Simulation summary

| Crystal | Case | Functional | Remark | log10 uptake rate on Mo(110) minus log10 uptake rate on SiO2 at 250 °C |
|---|---|---|---|---|
| pair of bare Mo(110) and, as its reference, amorphous SiO2 with 4.1 OH/nm² | initial uptake of MoCl5 after the inhibitor (dimethylamino)trimethylsilane (100 Pa; a layer with a one-molecule gap in each cell wherever it stays), precursor at 10 Pa | transition-state theory on rev-vdW-DF2//r2SCAN+rVV10 (no better than guessing on published processes) | this method missed its lab check on sticking probabilities; first steps on ideal surfaces, not a film's selectivity; one patch of a glass that a learned potential made; the slab has a lower form; this approach missed its lab check on selectivity; uptake on Mo(110) may be too high | 8.4 |